Calculated properties

rhombohedral CoPd2Ni4 (R3m, No. 160), (11-20) surface, thickness t = 3.9 Å by DFT (PBEsol) => density of states within about 0.2 eV of the Fermi level 1.644 states/eV per atom, spin polarisation near the Fermi level -74.82 %, largest spin moment on one atom 2.029 μB
ScTi2Ru3 (P4/mmm) by r2SCAN meta-GGA => density of states within about 0.2 eV of the Fermi level 0.338 states/eV per atom
trigonal SnAgAuInBi (P3m1, No. 156) by HSE06 hybrid DFT (remark: doubtful: it includes the strain energy of another functional's geometry) => energy of mixing from SnAu2InBi and SnAg2InBi in the P3m1 structure 73.59 meV/atom
IrPtGe (F-43m) by r2SCAN meta-GGA => density of states within about 0.4 eV of the Fermi level 0.324 states/eV per atom